DFT results

Calculations on rhombohedral AlBaLi6 (R-3m) with DFT-r2SCAN yield a density ρ of 1.67 g/cm^3 and a cohesive energy Ec of 1.89 eV/atom. With DFT-r2SCAN, we obtain for tetragonal Ca3PbSn2 (P4/mmm) a density ρ of 5.52 g/cm^3, a signed distance to the hull of all other phases (positive above) of 43 meV atom⁻¹, a cohesive energy Ec of 3.27 eV/atom and a density of states at the Fermi energy of 0.31 per eV per atom. Calculations on monoclinic GeNiSe (P2_1/c) with DFT-r2SCAN yield a density ρ of 6.98 g/cm^3, a signed distance to the hull of all other phases (positive above) of -22 meV atom⁻¹, a cohesive energy Ec of 4.01 eV/atom and a density of states at the Fermi energy of 0.13 per eV per atom. Calculations on cubic IrSiV6 (Pm-3) with DFT-r2SCAN yield a density ρ of 8.31 g/cm^3, a signed distance to the hull of all other phases (positive above) of 19 meV atom⁻¹, a cohesive energy Ec of 5.49 eV/atom and a density of states at the Fermi energy of 1.04 per eV per atom. With r2SCAN+rVV10, we obtain for hexagonal Be3La2Si3Th (P6_3/mcm) a density ρ of 5.77 g/cm^3, a signed distance to the hull of all other phases (positive above) of 8 meV atom⁻¹, a cohesive energy Ec of 5.18 eV/atom and a density of states at the Fermi energy of 0.51 per eV per atom. With r2SCAN+rVV10, we obtain for orthorhombic Br4Li2Zn (Pmn2_1) a density ρ of 3.56 g/cm^3, a signed distance to the hull of all other phases (positive above) of 13 meV atom⁻¹ and a cohesive energy Ec of 2.96 eV/atom. Calculations on tetragonal HgK2O2 (I4/mmm) with DFT-r2SCAN yield a density ρ of 4.86 g/cm^3, a signed distance to the hull of all other phases (positive above) of -224 meV atom⁻¹ and a cohesive energy Ec of 2.77 eV/atom. With DFT-r2SCAN, we obtain for tetragonal AlPS4Zn4 (I-4) a density ρ of 3.75 g/cm^3, a signed distance to the hull of all other phases (positive above) of 25 meV atom⁻¹ and a cohesive energy Ec of 3.38 eV/atom. With r2SCAN+rVV10, we obtain for tetragonal FeLiS2 (I-42d) a density ρ of 2.71 g/cm^3, a signed distance to the hull of all other phases (positive above) of -18 meV atom⁻¹ and a cohesive energy Ec of 4.11 eV/atom. With DFT-PBEsol, we obtain for tetragonal CaCdPb2 (P4/mmm) a density ρ of 8.52 g/cm^3 and a density of states at the Fermi energy of 0.53 per eV per atom. Calculations on Y2O2Se (P-3m1) with r2SCAN+rVV10 yield a density ρ of 5.59 g/cm^3, a signed distance to the hull of all other phases (positive above) of -96 meV atom⁻¹ and a cohesive energy Ec of 6.89 eV/atom. Calculations on orthorhombic F5RbSn2 (Imm2) with r2SCAN+rVV10 yield a density ρ of 4.90 g/cm^3 and a cohesive energy Ec of 4.15 eV/atom. Calculations on triclinic ReSSe (P-1) with r2SCAN+rVV10 yield a density ρ of 8.34 g/cm^3, a signed distance to the hull of all other phases (positive above) of -2 meV atom⁻¹ and a cohesive energy Ec of 5.16 eV/atom. With DFT-r2SCAN, we obtain for cubic CaH6RbRh (F-43m) a density ρ of 3.13 g/cm^3, a signed distance to the hull of all other phases (positive above) of 196 meV atom⁻¹ and a cohesive energy Ec of 2.80 eV/atom. With DFT-r2SCAN, we obtain for rhombohedral BiBr2O2Y (R3m) a density ρ of 6.00 g/cm^3, a signed distance to the hull of all other phases (positive above) of 81 meV atom⁻¹ and a cohesive energy Ec of 4.61 eV/atom. With DFT-r2SCAN, we obtain for tetragonal LiNaO4S (I-4) a density ρ of 2.52 g/cm^3, a signed distance to the hull of all other phases (positive above) of 24 meV atom⁻¹ and a cohesive energy Ec of 4.41 eV/atom. Measurements on LiNaO4S (hexagonal, P31c) find a density of 2.54 g/cm³. Calculations on hexagonal BPt (P6_3/mmc) with DFT-r2SCAN yield a density ρ of 14.63 g/cm^3, a cohesive energy Ec of 5.90 eV/atom and a density of states at the Fermi energy of 0.306 per eV per atom. Experiment gives it a density of 17.253 g/cm³ (X-ray). Calculations on Li2MnZr2I12 (P-31m) with r2SCAN+rVV10 yield a density ρ of 4.86 g/cm^3, a signed distance to the hull of all other phases (positive above) of 34 meV atom⁻¹ and a cohesive energy Ec of 3.19 eV/atom. With DFT-r2SCAN, we obtain for ThBi2 (P4/nmm) a density ρ of 11.15 g/cm^3, a signed distance to the hull of all other phases (positive above) of -42 meV atom⁻¹, a cohesive energy Ec of 4.16 eV/atom and a density of states at the Fermi energy of 0.39 per eV per atom. Calculations on Cs2Pb2O3 (R3m) with DFT-r2SCAN yield a density ρ of 5.83 g/cm^3, a signed distance to the hull of all other phases (positive above) of 39 meV atom⁻¹ and a cohesive energy Ec of 3.57 eV/atom. Calculations on RbLiCl2 (Cmcm) with r2SCAN+rVV10 yield a density ρ of 2.60 g/cm^3, a signed distance to the hull of all other phases (positive above) of -2 meV atom⁻¹ and a cohesive energy Ec of 3.48 eV/atom. Calculations on tetragonal CaH4Na5Rb2 (P4/mmm) with DFT-r2SCAN yield a density ρ of 1.59 g/cm^3, a signed distance to the hull of all other phases (positive above) of 40 meV atom⁻¹, a cohesive energy Ec of 1.75 eV/atom and a density of states at the Fermi energy of 0.26 per eV per atom. With DFT-r2SCAN, we obtain for tetragonal MgRh4ScTl2 (P4/mmm) a density ρ of 11.22 g/cm^3, a signed distance to the hull of all other phases (positive above) of -11 meV atom⁻¹, a cohesive energy Ec of 4.44 eV/atom and a density of states at the Fermi energy of 0.22 per eV per atom. With DFT-r2SCAN, we obtain for Na2PtSe2 (Cmc21) a density ρ of 5.88 g/cm^3, a signed distance to the hull of all other phases (positive above) of -34 meV atom⁻¹ and a cohesive energy Ec of 3.55 eV/atom. Calculations on monoclinic GeO6Te2 (P2_1) with DFT-r2SCAN yield a density ρ of 5.42 g/cm^3, a signed distance to the hull of all other phases (positive above) of 55 meV atom⁻¹ and a cohesive energy Ec of 4.10 eV/atom. Calculations on rhombohedral As2CaCu2Li2 (R-3m) with DFT-PBEsol yield a density ρ of 4.81 g/cm^3 and a density of states at the Fermi energy of 0.16 per eV per atom. Calculations on Li5ZnAlSn (R3m) with DFT-r2SCAN yield a density ρ of 3.14 g/cm^3, a signed distance to the hull of all other phases (positive above) of 45 meV atom⁻¹, a cohesive energy Ec of 2.32 eV/atom and a density of states at the Fermi energy of 0.27 per eV per atom. Calculations on Sr2Ga3SnH3 (P3m1) with r2SCAN+rVV10 yield a density ρ of 5.13 g/cm^3, a signed distance to the hull of all other phases (positive above) of 2 meV atom⁻¹ and a cohesive energy Ec of 3.16 eV/atom. With DFT-r2SCAN, we obtain for hexagonal Co2Fe3Th (P6/mmm) a density ρ of 9.53 g/cm^3, a signed distance to the hull of all other phases (positive above) of 120 meV atom⁻¹, a cohesive energy Ec of 4.94 eV/atom and a density of states at the Fermi energy of 0.71 per eV per atom. Calculations on Hf2ReRh (Fm-3m) with DFT-PBEsol yield a density ρ of 15.88 g/cm^3 and a density of states at the Fermi energy of 0.24 per eV per atom. Calculations on orthorhombic AlC2LiN4 (Pnnm) with DFT (LDA) yield a density ρ of 2.50 g/cm^3. With DFT-r2SCAN, we obtain for tetragonal FNa5O16Si4Y4 (I-4) a density ρ of 3.95 g/cm^3, a signed distance to the hull of all other phases (positive above) of 3 meV atom⁻¹ and a cohesive energy Ec of 6.09 eV/atom.